Calculated properties

Calculations on In2Ge2S3 (space group Cm, No. 8) with r2SCAN+rVV10 yield a density of 4.45 g/cm³ and a cohesive energy of 3.44 eV/atom.

With r2SCAN, we obtain for Ba2NiAs2 (barium nickel arsenide) (space group P21/c, No. 14) a density of 5.43 g/cm³, an energy above competing phases of 33 meV/atom, a cohesive energy of 3.93 eV/atom and a states at Fermi level of 0.25 per eV per atom.

With r2SCAN+U, we obtain for TiTc2O6 (titanium technetium oxide) (space group Pbcn, No. 60) a density of 5.85 g/cm³ and an energy above competing phases of 29 meV/atom.

With r2SCAN, we obtain for SrMo2O6 (strontium molybdenum oxide) (space group P21/c, No. 14) a density of 4.90 g/cm³, an energy above competing phases of 117 meV/atom and a cohesive energy of 5.78 eV/atom.

With r2SCAN, we obtain for Al2CuPN4 (space group I-42m, No. 121) a density of 4.26 g/cm³, an energy above competing phases of -46 meV/atom and a cohesive energy of 5.21 eV/atom.

With r2SCAN+U, we obtain for Sr3NiO5 (strontium nickel oxide) (space group P21/m, No. 11) a density of 5.31 g/cm³ and an energy above competing phases of 84 meV/atom.

With r2SCAN, we obtain for Cu8ZnBe3O16 (copper zinc beryllium oxide) (space group P-4m2, No. 115) a density of 5.62 g/cm³, an energy above competing phases of 92 meV/atom and a cohesive energy of 4.31 eV/atom.

With r2SCAN+rVV10, we obtain for LaSbTe3 (space group P2/m, No. 10) a density of 6.68 g/cm³, an energy above competing phases of 30 meV/atom, a cohesive energy of 3.91 eV/atom and a states at Fermi level of 0.17 per eV per atom.

Calculations on AgCu2PO4 (space group P-1) with r2SCAN+rVV10 yield a density of 5.86 g/cm³, an energy above competing phases of 45 meV/atom, a cohesive energy of 4.64 eV/atom and a states at Fermi level of 0.11 per eV per atom.

Calculations on SrTcO3 (space group Pnma) with r2SCAN yield a density of 6.27 g/cm³, an energy above competing phases of -61 meV/atom and a cohesive energy of 5.74 eV/atom.

Experiment gives Fe2SiO4 (Fd-3m) a density of 4.848 g/cm³ (γ, 298 K). Calculations on gamma-Fe2SiO4 (space group Fd-3m, No. 227) with r2SCAN+U yield a density of 4.81 g/cm³ and an energy above competing phases of 17 meV/atom.

With PBEsol, we obtain for MgNi6Ga intermetallic (space group P4/mmm, No. 123) a density of 8.19 g/cm³, an energy above competing phases of 55 meV/atom and a states at Fermi level of 0.81 per eV per atom.

With r2SCAN, we obtain for Sr5GeP2 (space group C2/c, No. 15) a density of 3.69 g/cm³, an energy above competing phases of -1 meV/atom and a cohesive energy of 3.48 eV/atom.

With r2SCAN, we obtain for Co5Ge (cobalt germanide) (space group R32, No. 155) a density of 9.18 g/cm³, an energy above competing phases of 70 meV/atom, a cohesive energy of 4.55 eV/atom and a states at Fermi level of 0.96 per eV per atom.

With r2SCAN+rVV10, we obtain for MgCr2ZrTe5 (magnesium chromium zirconium telluride) (space group Pmn21, No. 31) a density of 6.06 g/cm³, an energy above competing phases of 39 meV/atom, a cohesive energy of 3.81 eV/atom and a states at Fermi level of 0.38 per eV per atom.

With r2SCAN, we obtain for Zn4O2NF (space group Pc, No. 7) a density of 5.45 g/cm³, an energy above competing phases of 22 meV/atom and a cohesive energy of 3.46 eV/atom.

Calculations on NdZr3Ta2 intermetallic (space group Pmm2, No. 25) with r2SCAN yield a density of 9.31 g/cm³, an energy above competing phases of 70 meV/atom and a states at Fermi level of 1.06 per eV per atom.

In experiments on NiTe2 (P-3m1), the density is 7.35 g/cm³ (melonite, average value). With r2SCAN+rVV10, we obtain for 1T-NiTe2 (space group P-3m1) a density of 7.68 g/cm³, an energy above competing phases of -22 meV/atom, a cohesive energy of 3.55 eV/atom and a states at Fermi level of 0.52 per eV per atom.

As measured, GeS2 (phase not stated) has a density of 3.09 g/cm³ and a cohesive energy of 3.63 eV per atom (heats of formation). Calculations on GeS2 (space group P42/nmc) (no spin) with r2SCAN+rVV10 yield a density of 3.42 g/cm³ and a cohesive energy of 3.78 eV/atom.

With r2SCAN, we obtain for WSr2O4S (space group P-1, No. 2) a density of 5.19 g/cm³, an energy above competing phases of 64 meV/atom and a cohesive energy of 5.95 eV/atom.

With r2SCAN+rVV10, we obtain for InAlNbTe5 (indium aluminum niobium telluride) (space group P-1, No. 2) a density of 5.66 g/cm³, an energy above competing phases of 53 meV/atom, a cohesive energy of 3.66 eV/atom and a states at Fermi level of 0.24 per eV per atom.

With r2SCAN+U, we obtain for aeschynite-type WCrDyO6 a density of 7.99 g/cm³ and an energy above competing phases of -27 meV/atom.

Experiment gives LaInSe3 (hexagonal) a density of 5.78 g/cm³ (directly measured density, not X-ray). With r2SCAN+rVV10, we obtain for LaInSe3 (lanthanum indium selenide) (space group Pnma, No. 62) a density of 5.80 g/cm³, an energy above competing phases of 85 meV/atom and a cohesive energy of 4.44 eV/atom.

Calculations on Pt2MnAsF3 (space group P-1, No. 2) with r2SCAN+rVV10 yield a density of 8.89 g/cm³, an energy above competing phases of 82 meV/atom, a cohesive energy of 4.75 eV/atom and a states at Fermi level of 0.18 per eV per atom.